r2SCAN predicts that Cu5Si in Cmmm has a percentage lattice strain Δa/a at 1% volume dilatation of 0.42, a percentage b-axis strain at 1% volumetric strain of 0.15 and a % change in c per 1% change in cell volume of 0.42.